Calculated properties

Task: estimate the MACE-MPA-0 (machine-learned potential) result for trigonal Ag3 C6 Fe1 N6 (P3̄1m).
Answer: formation energy 0.31 eV per atom

Task: estimate the PBEsol result for rhombohedral Al2 Ga2 N7 Sc3 (R3m).
Answer: mean electron effective mass 0.45 electron masses

Task: estimate the PBEsol result for L12 Pd₃Sn (Pm3̄m) ((111)-plane biaxial strain: +1.5%).
Answer: calculated band gap 0.00 eV

Task: estimate the HSE06 result for monoclinic Na1 O5 P1 Ti1 (C2/c) (keeping the NaZrPO₅ lattice).
Answer: mean distance to the nearest neighbour 1.746 Å and mean distance from the Ti site to its 6 nearest neighbours 2.025 Å

Task: estimate the r2SCAN+rVV10 result for tetragonal Ga2 Ir3 Ta1 (P4/mmm) (external pressure of 5 GPa).
Answer: volume 14.2 Å³ per atom

Task: estimate the PBEsol+D3(BJ) result for monoclinic Bi1 Ga1 Na1 (C2/m) ([100]–[010] shear strain: +3.6%).
Answer: density of states within about 0.2 eV of the Fermi level 0.107 states/eV per atom

Q: What does SevenNet-0 (machine-learned potential) give for rhombohedral Au1 F6 Rb1 (R3̄)?
A: The bulk modulus is 12 GPa.

Task: estimate the TASK result for cubic B1 La1 Pd3 (Pm3̄m) (keeping the EuPd₃B lattice).
Answer: calculated band gap 0.00 eV

Q: What does PBEsol give for cubic Fe₃Al (triiron aluminide) (Fm3̄m) ((111)-plane biaxial strain: +1%)?
A: The volume is 11.5 Å³ per atom.

Q: What does MACE-MPA-0 (machine-learned potential) give for In2Ga2BAs5 (R3m) (-4.5% biaxial strain in the (0001) plane)?
A: The volume is 22.8 Å³ per atom.

Task: estimate the r2SCAN+rVV10 result for trigonal Mo1 S4 Se4 V3 (P3m1).
Answer: density of states within about 0.4 eV of the Fermi level 0.585 states/eV per atom, spin polarisation near the Fermi level 52.79 % and largest spin moment on one atom 1.262 μB

Task: estimate the r²SCAN result for Pt4NiGa (Cmmm) (spins alternating (110) planes).
Answer: net magnetic moment 0.00 μB per atom

Task: estimate the r²SCAN result for CsAuZnSe2 (Cmme).
Answer: mean electron effective mass 0.34 electron masses

Q: What does r2SCAN+D3(BJ) give for trigonal Hf2 Se10 Sn2 Zr1 (P3̄m1) ((0001)-plane biaxial strain: -2%)?
A: The energy relative to the unstrained cell is 9.744 meV/atom and the mean in-plane stress, positive in tension is -3.079 GPa.

Task: estimate the BLYP result for orthorhombic Cu2 S4 Ti1 Zn1 (Pmn2₁).
Answer: calculated band gap 0.99 eV

Q: What does DSH give for orthorhombic C₄H₁₁NO₂Se (Pmn2₁) (keeping the C₄H₁₁NO₂S lattice)?
A: The calculated smallest direct gap is 8.195 eV.